Simulation summary

Compound & Symmetry & System & Functional & Result \\
\hline
Pd₇Pb & Fm3̄m & at 8 GPa & HSE06 & calculated VBM–CBM gap 0.00 eV \\
Mn₂FeAl₂B₂ & Cmmm & - & PBEsol & calculated VBM–CBM gap 0.00 eV \\
beta-CuCNS & P6₃mc & - & HSE06+BSE & median energy of optical excitations 5.391 eV \\
RuCu₅ & P4/mmm & - & BEEF-vdW & electronic density of states near the Fermi level (within about 0.2 eV) 0.653 states/eV per atom \\
C₇H₇NO₂Se₄ & P2₁/c & - & rVV10 & E_form -0.10 eV/atom \\
Nb₂CoNi₃ & Cmmm & - & r2SCAN & mass density 9.163 g cm⁻³; average nearest-neighbour interatomic distance 2.536 Å; a 3.593 Å; b lattice parameter 11.28 Å; unit-cell edge length c 3.762 Å; average nearest-neighbor distance at the 12-coordinate Ni site 2.622 Å \\
Sn₃Sc₆Te₁₁Se & Cm & - & r2SCAN+rVV10 & E_form -1.08 eV/atom \\
AlAsSSe₃ & P1 & - & AM05 & calculated VBM–CBM gap 1.03 eV \\